Calculated properties

LDA run on AlLiS2 (P3m1) finished: calculated smallest direct gap = 1.540 eV
PBEsol run on ordered Mg0.5Hg0.5Se (Pm), (001) in-plane biaxial strain of +1%, no out-of-plane cell relaxation finished: mean distance to the nearest neighbour = 2.609 Å, shortest distance from Mg to its first shell of neighbours = 2.587 Å, longest distance from Mg to its first shell of neighbours = 2.600 Å
PBE run on GeWO5 (Amm2) finished: formation energy = -1.69 eV per atom
PBEsol run on Pb2ZrSnO6 (Amm2) finished: hole mass (harmonic mean over directions) = 0.638 m_e